Crystal & Symmetry & Functional & Remark & Result & experimental value \\
\hline
Mn₃Sr₂P₂S₂ & P4/nmm & r2SCAN+rVV10 & - & maximum magnetic moment on an individual atom 3.78 μ_B; net magnetization 0.00 T; absolute spin polarisation at the Fermi level 0.0 %; E(lowest non-FM order) − E(FM) -492 meV per magnetic atom & - \\
EuCoIrAs2 & I-4m2 & r2SCAN meta-GGA & - & maximum magnetic moment on an individual atom 6.81 μ_B; net magnetization 0.00 T; absolute spin polarisation at the Fermi level 0.0 %; E(lowest non-FM order) − E(FM) -27 meV per magnetic atom & - \\
AgLiF₃ & Pnma & r2SCAN meta-GGA & - & maximum magnetic moment on an individual atom 0.49 μ_B; net magnetization 0.00 T; E(lowest non-FM order) − E(FM) -44 meV per magnetic atom & - \\
Co₆ScSiP₃ & P-6m2 & r2SCAN meta-GGA & - & maximum magnetic moment on an individual atom 0.75 μ_B; net magnetization 0.00 T; absolute spin polarisation at the Fermi level 0.0 %; E(lowest non-FM order) − E(FM) -2 meV per magnetic atom & - \\
Cr₅Li₂O₇ & P-1 & r2SCAN+U & - & maximum magnetic moment on an individual atom 3.02 μ_B; net magnetization 0.00 T; E(lowest non-FM order) − E(FM) -102 meV per magnetic atom & - \\
Ni3Se4 & Fd-3m & r2SCAN+rVV10 & - & maximum magnetic moment on an individual atom 0.42 μ_B; net magnetization 0.04 T; absolute spin polarisation at the Fermi level 51 % & - \\
double perovskite TiZnGd₂O₆ & - & r2SCAN meta-GGA & - & maximum magnetic moment on an individual atom 6.85 μ_B; net magnetization 0.00 T; E(lowest non-FM order) − E(FM) -2 meV per magnetic atom & - \\
RuK₃O₅ & P6₃mc & r2SCAN meta-GGA & - & maximum magnetic moment on an individual atom 0.91 μ_B; net magnetization 0.00 T & - \\
OsScFe₂O₈ & Cmmm & r2SCAN+U & - & maximum magnetic moment on an individual atom 3.86 μ_B; net magnetization 0.00 T; E(lowest non-FM order) − E(FM) -30 meV per magnetic atom & - \\
UFeAl & Cmcm & r2SCAN meta-GGA & - & maximum magnetic moment on an individual atom 2.36 μ_B; net magnetization 0.08 T; absolute spin polarisation at the Fermi level 58 % & - \\
Gd₂CI & P6₃/mmc & r2SCAN meta-GGA & - & maximum magnetic moment on an individual atom 7.06 μ_B; net magnetization 1.83 T; absolute spin polarisation at the Fermi level 31 %; E(lowest non-FM order) − E(FM) 13 meV per magnetic atom & - \\
MnLaSiF & P4/nmm & r2SCAN+rVV10 & - & maximum magnetic moment on an individual atom 3.59 μ_B; net magnetization 0.00 T; absolute spin polarisation at the Fermi level 0.0 %; E(lowest non-FM order) − E(FM) -274.3 meV per magnetic atom & - \\
LuGdGe & Pnma & r2SCAN meta-GGA & - & maximum magnetic moment on an individual atom 7.51 μ_B; net magnetization 1.38 T; absolute spin polarisation at the Fermi level 41 %; E(lowest non-FM order) − E(FM) 70 meV per magnetic atom & - \\
Mn₄CaO₅ & I4/m & r2SCAN+U & - & maximum magnetic moment on an individual atom 4.20 μ_B; net magnetization 0.00 T; E(lowest non-FM order) − E(FM) -50 meV per magnetic atom & - \\
MnNi₂O₄ & Cmmm & r2SCAN+U & - & maximum magnetic moment on an individual atom 2.67 μ_B; net magnetization 0.49 T; E(lowest non-FM order) − E(FM) -73 meV per magnetic atom & - \\
MoFeBaRaO₆ & F-43m & r2SCAN+U & - & maximum magnetic moment on an individual atom 3.53 μ_B; net magnetization 0.00 T; E(lowest non-FM order) − E(FM) -7 meV per magnetic atom & - \\
CeCsS₂ & R-3m & r2SCAN meta-GGA & - & maximum magnetic moment on an individual atom 1.00 μ_B; net magnetization 0.09 T; E(lowest non-FM order) − E(FM) 0.0 meV per magnetic atom & - \\
Mn₄SiTe₂ & I4/mmm & r2SCAN+rVV10 & - & maximum magnetic moment on an individual atom 3.94 μ_B; net magnetization 0.00 T & - \\
ZnFeCl4 & R-3m & r2SCAN+U+rVV10 & the magnetic order is undecided & maximum magnetic moment on an individual atom 3.62 μ_B; net magnetization 0.37 T; E(lowest non-FM order) − E(FM) 0.0 meV per magnetic atom & - \\
FeMnAs & P4/nmm & GGA-PBE & - & maximum magnetic moment on an individual atom 3.16 μ_B; net magnetization 0.00 T; absolute spin polarisation at the Fermi level 0.0 %; E(lowest non-FM order) − E(FM) -125 meV per magnetic atom & ordered moment = 3.6 μB (tetragonal, for Mn, 290 K) \\
LaMn3V4O12 & C2/m & PBE+U & - & maximum magnetic moment on an individual atom 4.16 μ_B; net magnetization 0.54 T; absolute spin polarisation at the Fermi level 100 %; E(lowest non-FM order) − E(FM) -5 meV per magnetic atom & - \\
CsCrBr3 & C2/c & r2SCAN+U+rVV10 & - & maximum magnetic moment on an individual atom 3.55 μ_B; net magnetization 0.00 T; E(lowest non-FM order) − E(FM) -29 meV per magnetic atom & - \\
Ni₂LiO₄ & Fd-3m & r2SCAN meta-GGA & the magnetic order is undecided & maximum magnetic moment on an individual atom 0.49 μ_B; net magnetization 0.00 T; absolute spin polarisation at the Fermi level 0.0 % & - \\
MnMgSi₂ & Pnma & r2SCAN meta-GGA & - & maximum magnetic moment on an individual atom 1.92 μ_B; net magnetization 0.00 T; absolute spin polarisation at the Fermi level 0.0 %; E(lowest non-FM order) − E(FM) -74 meV per magnetic atom & - \\
BiTi₃ & Cmcm & r2SCAN meta-GGA & - & maximum magnetic moment on an individual atom 0.72 μ_B; net magnetization 0.00 T; absolute spin polarisation at the Fermi level 0.0 %; E(lowest non-FM order) − E(FM) -103 meV per magnetic atom & - \\
CrFe₂O₃F₃ & P-1 & r2SCAN+U & the magnetic order is undecided & maximum magnetic moment on an individual atom 4.01 μ_B; net magnetization 0.00 T; E(lowest non-FM order) − E(FM) -101.9 meV per magnetic atom & - \\
TaMnO₄ & P2/c & r2SCAN+U & - & maximum magnetic moment on an individual atom 3.36 μ_B; net magnetization 0.71 T; E(lowest non-FM order) − E(FM) 1 meV per magnetic atom & - \\
Fe₅GeTe₂ & Cm & r2SCAN+rVV10 & - & maximum magnetic moment on an individual atom 3.06 μ_B; net magnetization 0.00 T; absolute spin polarisation at the Fermi level 0.0 %; E(lowest non-FM order) − E(FM) -14 meV per magnetic atom & - \\
cobalt chromate (CoCrO₄) & I-4 & r2SCAN+U & - & maximum magnetic moment on an individual atom 2.46 μ_B; net magnetization 0.00 T; E(lowest non-FM order) − E(FM) -8.5 meV per magnetic atom & - \\
FeLu₆Sb₂ & P-62m & r2SCAN meta-GGA & - & maximum magnetic moment on an individual atom 2.41 μ_B; net magnetization 0.05 T; absolute spin polarisation at the Fermi level 58 %; E(lowest non-FM order) − E(FM) 26 meV per magnetic atom & - \\
NbFeBr₆ & P1 & r2SCAN+U & - & maximum magnetic moment on an individual atom 3.59 μ_B; net magnetization 0.14 T; E(lowest non-FM order) − E(FM) -9 meV per magnetic atom & - \\
Sn₂NiKO₆ & C2/m & r2SCAN meta-GGA & the magnetic order is undecided & maximum magnetic moment on an individual atom 1.63 μ_B; net magnetization 0.07 T; E(lowest non-FM order) − E(FM) 0.0 meV per magnetic atom & - \\